DFT results

DFT (r2SCAN) gives CHf2Zn (Cmcm, #63) a mean atomic volume of 15.6 Å³ per atom.
DFT (r2SCAN) gives OTlZr3 (Cmcm, #63) a mean atomic volume of 18.5 Å³ per atom.
HSEsol gives AlCuHg2S4 (I-4, #82) a magnetic moment per atom of 0.00 μB per atom.
r2SCAN+rVV10 gives a (1 1 0)-oriented O6Sn5 surface (P21/c, #14) an E_surf of 0.70 J/m².
DD-r2SCANH with spin-orbit coupling gives tolovkite (IrSbS) (P213) a computed E_g of 1.93 eV.
r2SCAN with independent particles and HSE06's gap predicts that wurtzite AlN (P63mc, #186) has an Abbe value of 44.9, a polarization-dependent absorption edge shift of 0.24 eV, an ion-clamped dielectric constant within the independent-particle approximation (IPA) of 3.97, a theoretical maximum solar cell efficiency for a film 500 nm thick of 0.0 % and an α(589 nm) of 0.00 per μm. Experimentally, it has an electronic permittivity of 4.6.
DFT (r2SCAN) predicts that HfO4Sr2 (P42/ncm, #138) has a bulk modulus B of 129 GPa.
r2SCAN+rVV10 gives STe2Y3 (P-3m1, #164) a crystallographic density D_x of 5.87 g/cm³, a formation energy ΔE_cp relative to the most competing phases of 70 meV atom⁻¹, a cohesive energy per atom of 5.30 eV/atom and a density of states at the Fermi level of 0.69 per eV per atom.
Boltzmann equation in r2SCAN gives zincblende SZn an off-diagonal fraction κ_OD/κ_L at room temperature (BTE, r2SCAN) of 1.07 %, a ratio of κ_L in the most conductive direction to that in the least conductive at room temperature (Boltzmann transport, r²SCAN) of 1.00, a r2SCAN BTE phonon thermal conductivity κ_ph in the direction of poorest heat conduction at room temperature of 35.96 W/(m K), a r2SCAN BTE mode-averaged phonon linewidth normalized by frequency at room temperature of 1.79 %, an average κ_L at room temperature (BTE, r2SCAN) of 35.96 W/(m K) and an isotropically averaged lattice contribution to the thermal conductivity for a crystallite size of 20 nm at room temperature (DFT, r2SCAN) of 4.52 W/(m K). As measured, it has a thermal conductivity of 26.4 W/(m K) (zincblende, 273 K, natural mineral).
DFT (r2SCAN) gives the (10-1) surface of Fe5B2 (C2/c) an E_surf of 2.73 J/m².
ensemble Monte Carlo (on r2SCAN's valleys corrected by HSE06) gives CuS8Sc5 (F-43m, #216) a peak electron drift velocity of 0.945 10⁷ cm/s, a field required for 90% of maximum electron velocity of 180 kV/cm, a MC-simulated electron mobility μ_n along the applied field of 110 cm²/Vs, an electron ⟨E⟩ at 100 kV/cm of 0.063 eV, an electron ⟨v⟩ over the first 50 nm travelled at F = 100 kV/cm of 0.63 10⁷ cm/s and a drift velocity of electrons in an electric field of 100 kV/cm of 0.65 10⁷ cm/s.
hybrid DFT (HSE06) predicts that ErZnAsO (P4/nmm) has a crystallographic density D_x of 7.93 g/cm³ and a formation energy ΔE_cp relative to the most competing phases of -3 meV atom⁻¹.
PBE0 predicts that m-Li2O3Zr has a mean atomic volume of 10.1 Å³ per atom.
isotropic Eliashberg theory in r2SCAN predicts that Ag7Cd (Fm-3m, #225) has a r2SCAN superconducting transition temperature from isotropic Eliashberg theory including any spin-orbit correction of 0.0 K.
DFT (r2SCAN) predicts that CaGeO3 (I41/a, #88) has a magnetic moment per atom of 0.00 μB per atom.
DFT (r2SCAN) gives the (210) surface of NbNiAs2 (Pnma) (no spin) a WF of 4.61 eV.